Calculated properties

Task: estimate the DD-PBE0 on HSE06 geometries result for a strontium dopant on a zirconium site paired with a chlorine dopant on an oxygen site in monoclinic ZrO2 (charge -2, spin 1/2, on the O site with 3 Zr at a mean 2.09 Å, about C1 symmetry, nucleus: Zr with 7 O at 2.06 to 2.30 Å, 3.09 Å from the atom with the most spin) (remark: hardly checked against measurements for such a metal; much of the isotropic part may be the PAW potential's error; the isotropic part is numerically unsure by about 3 MHz; the orbital term is left out, and may be large; the isotropic part lacks core polarization).
Answer: a_iso(⁹¹Zr) 34.8 MHz